Simulation summary

amorphous Si3N4 with 4.3×10¹⁴ cm⁻² NH2 and 4.3×10¹⁴ cm⁻² NH, reaction N-H* + Ru(EtCp)2 → N-Ru(EtCp)* + EtCpH (Ru(EtCp)2 = bis(ethylcyclopentadienyl)ruthenium) at a full inhibitor layer of benzoic acid (bound by PhCOOH + NH2* → C7H5O2* + NH3; 4.3 per nm²), surface cell area 1.16 nm²
functional: HSE06-D3(BJ)//r2SCAN+rVV10
remark: not checked against measurements; from a constrained structure, not a true saddle; its edge-sharing tetrahedra may be unusually reactive; one patch of a glass that a learned potential made; the slab has a lower form
saddle-point energy relative to the isolated reactants: 9.60 eV
energy barrier with respect to the adsorbed state: 10.35 eV
shift of the transition-state energy by the inhibitor, inhibited less uninhibited surface, each at its best site: 7.92 eV

bare Cu(111), reaction [C4H10N]* + HfCp(NMe2)3 → NMe2* + [C4H10N]Hf(C5H5)(NMe2)2 (HfCp(NMe2)3 = (cyclopentadienyl)tris(dimethylamido)hafnium) at a full inhibitor layer of butylamine (bound by BuNH2 → C4H10N* + ½ H2; 6.1 per nm²), less one molecule per cell,, 1.48 nm² cell
functional: rev-vdW-DF2//r2SCAN+rVV10
remark: not checked against measurements
ΔE_rxn (separated reactants → adsorbed products): -0.12 eV
reaction energy between isolated reactants and isolated products: 0.74 eV